DFT results

BaPbSn2Se4 in P2/m by r2SCAN shifted to the HSE06 gap + spin-orbit coupling => index of refraction at 589 nm for light polarized 30° from the c-axis 4.40, refractive index at 589 nm for light polarized at 50° to a 4.51, refractive index along the b axis at 589 nm 4.53
Ca5NpN5 (calcium neptunium nitride) in C2/m by r2SCAN shifted to the HSE06 gap => index of refraction at 15° to the b-axis for a wavelength of 589 nm 2.40, index of refraction at 589 nm for light polarized 7° from the c-axis 2.76, refractive index at 589 nm for light polarized at 19° to a 2.85
K2InTiBr6 (potassium indium titanium bromide) in P-1 by r2SCAN+U+rVV10 shifted to the HSE06 gap => index of refraction at 18° to the b-axis for a wavelength of 589 nm 2.14, refractive index at 589 nm for light polarized at 20° to a 2.20, index of refraction at 589 nm for light polarized 45° from the c-axis 2.20
Ti2GeO6 in Ibam by r2SCAN shifted to the HSE06 gap => index of refraction along a at a wavelength of 589 nm 1.79, refractive index along the b axis at 589 nm 1.79, refractive index at 589 nm for light polarized along c 1.76
NbW3(PO4)6 in P1 by r2SCAN+U shifted to the HSE06 gap => refractive index at 589 nm for light polarized nearly perpendicular to the ab plane 1.77, index of refraction at 52° to the b-axis for a wavelength of 589 nm 1.82, refractive index at 589 nm for light polarized at 22° to a 1.86
Cu2OF2 in Fddd by r2SCAN shifted to the HSE06 gap => index of refraction along a at a wavelength of 589 nm 1.61, refractive index along the b axis at 589 nm 1.80, refractive index at 589 nm for light polarized along c 1.80
PdN2F2 in C2/m by r2SCAN+rVV10 shifted to the HSE06 gap => index of refraction at 589 nm for light polarized 30° from the c-axis 1.53, refractive index along the b axis at 589 nm 1.67, refractive index at 589 nm for light polarized at 30° to a 1.76
Cs3Pb2Cl4F3 in Imm2 by r2SCAN shifted to the HSE06 gap + spin-orbit coupling => index of refraction along a at a wavelength of 589 nm 1.73, refractive index along the b axis at 589 nm 1.81, refractive index at 589 nm for light polarized along c 1.96
ordered RbMg0.5Zn0.5P in Ibam by r2SCAN+rVV10 shifted to the HSE06 gap => index of refraction along a at a wavelength of 589 nm 2.90, refractive index along the b axis at 589 nm 2.71, refractive index at 589 nm for light polarized along c 2.93
C14H9IN4O2 in P2_1 by r2SCAN+rVV10 shifted to the HSE06 gap => refractive index along the b axis at 589 nm 1.84, refractive index at 589 nm for light polarized at 20° to a 1.93, index of refraction at 589 nm for light polarized 14° from the c-axis 2.13
RbIrHCl6 in Pm by r2SCAN+rVV10 shifted to the HSE06 gap => refractive index along the b axis at 589 nm 2.16, index of refraction at 589 nm for light polarized 55° from the c-axis 2.23, refractive index at 589 nm for light polarized at 33° to a 1.81
PbO (lead oxide) in Cmcm by r2SCAN+rVV10 shifted to the HSE06 gap => index of refraction along a at a wavelength of 589 nm 2.87, refractive index along the b axis at 589 nm 2.65, refractive index at 589 nm for light polarized along c 2.92 [measured: PbO (tetragonal (litharge)): refractive index = 2.665 (single crystal, at 670.8 nm, in the basal plane, 298 K), refractive index = 2.535 (single crystal, at 670.8 nm, along c, 298 K)]